crystal; space group; system; theory; longest distance from Tl to its first shell of neighbours [Å]; strain normal to the (001) plane [%]
Au2Tl2I3Br5; P1, #1; under biaxial strain of +1.5% in the (001) plane; r²SCAN+rVV10; 4.280; -1.101